When the band of the symmetric Si-H stretch of SiH3 bonded to Si (one mode per cell) at the reacting site after the step SiH4(g) → SiH3* + H* (at two neighbouring top atoms (bare Si and bare Si)) on Si(111) covered with hydrogen except at the reacting site (1.2 nm² supercell) is calculated with r²SCAN+rVV10 (remark: not checked against measurements; this method's intensities are noisy on Si and Ge, and weak ones by twofold or more; the product may have lower forms), the IR band intensity per simulation cell (electric field along the surface normal) is 21 km/mol.

We ran r²SCAN+rVV10 on the band of the Si-O stretch of OH bonded to Si (mixed with the motion of the slab's own bonds; the lower in wavenumber of 2 such; one mode per cell) at the reacting site after the step O-H* + SiMe2(NMe2)2 → O-SiMe(NMe2)2* + CH4 on OH-terminated amorphous SiO2 (4.1 OH nm⁻²) (1.5 nm² supercell) (remark: not checked against measurements; one small patch, and a learned potential made the glass; the product may have lower forms) and found that its IR band intensity per simulation cell (electric field along the surface normal) is 4.7 km/mol.

When the band of the O-H stretch of OH bonded to two Al (the lower in wavenumber of 2 such; one mode per cell) at the reacting site before the step O-H* + SiH2Cl2 → O-SiH2Cl* + HCl on α-Al2O3(0001) (hydroxylated, bridging OH: 15.3 nm⁻²) (1.4 nm² supercell) is calculated with PBEsol (remark: not checked against measurements; rough, from few k-points), the sum of the two in-plane components of the infrared intensity per cell is 27 km/mol.

When the band of the rock of CH3 bonded to N (mixed with the antisymmetric Hf-N stretch of N bonded to two C and Hf; the 3rd highest in wavenumber of 3 such; 2 modes per cell) at the reacting site after the step N-H* + Hf(NMe2)4 → N-Hf(NMe2)3* + HNMe2 on (0001)-oriented β-Si3N4 with 6.0 NH2 and 6.0 NH surface species per nm² (1.5 nm² supercell) is calculated with PBEsol (remark: not checked against measurements; the product may have lower forms; rough, from few k-points), the sum of the two in-plane components of the infrared intensity per cell is 63 km/mol.